First-principles data

Within r2SCAN ΔSCF, Cl on O's site next to Ga on Zr's site in monoclinic ZrO2 (P21/c) (charge 0, on the O site with 3 Zr at 2.05 to 2.16 Å, atom: Cl with 1 Ga at 2.31 Å, 2 Zr at 2.49 to 2.53 Å and 7 O at 2.70 to 2.97 Å, part of the defect) (remark: such values missed their lab check, which had only other elements) is found to have a Cl 2p core-level binding energy shift relative to substitutional Cl on the O site in charge state +1 of -0.36 eV, a Cl 2p BE shift due to initial-state effects, relative to the Cl-on-O defect at q = +1 of -0.34 eV and a final-state screening term in ΔE_B(Cl 2p) relative to Cl_O(q = +1) of -0.02 eV.